Calculated properties

With r²SCAN, we obtain for the neutral v_La defect in LaSi2TaO8 [I-4m2, No. 119] (relative to the pure elements, supercell of 48 atoms) a formation energy of 15.3 eV. Measurements on bulk SnO (P4/nmm) find a smallest direct gap of 2.27 eV. Calculations on a nanosheet of SnO [Pmn2_1, No. 31] (3-layer-thick film) with LDA yield a computed smallest direct gap of 2.182 eV. With PET-OMat-S (machine-learned potential), we obtain for CoPtNi [I4mm, No. 107] a volume of 13 Å³ per atom. Calculations on the neutral v_B defect in LaNi2B2C [I4/mmm, No. 139] (30-site supercell) with PBEsol yield a mean outward shift of the defect site's first shell of neighbours of 0.012 Å and a largest shift of a host atom of 0.054 Å. Calculations on ordered W0.5Mo0.5Te2 [Cm, No. 8] with PBEsol (remark: doubtful: it includes the strain energy of another functional's geometry) yield a formation energy of -0.1 eV per atom. With PBEsol0, we obtain for the (100) surface of tetragonal ZrOS [P4/nmm] (14.4 Å film) a computed smallest direct gap of 2.783 eV. With PBE+D3(BJ), we obtain for a nanosheet of 3R-MoSe2 [R3m, No. 160] (3-layer-thick film) (remark: doubtful) an ionization potential of 5.0 eV. With PBEsol, we obtain for the (111) surface of antifluorite Li2Te [Fm-3m] (3.7 Å film) a surface energy of 0.3 J/m². With SevenNet-l3i5 (machine-learned potential), we obtain for Hf4GeSiN8 [C2/m] an elastic Debye temperature of 406.8 K. Calculations on WPb2 [P6_222, No. 180] with PBEsol yield a lattice constant a of 5.449 Å, a lattice constant c of 7.546 Å, a density of 15.36 g/cm³, a mean distance to the nearest neighbour of 2.955 Å and a shortest distance between two atoms of 2.955 Å. With PBEsol, we obtain for ordered Hf0.2Ti0.8N [R-3m, No. 166] a density of states within about 0.4 eV of the Fermi level of 0.401 states/eV per atom. Calculations on 1T'-MoTe2 with r2SCAN+rVV10 yield a density of states within about 0.4 eV of the Fermi level of 0.306 states/eV per atom.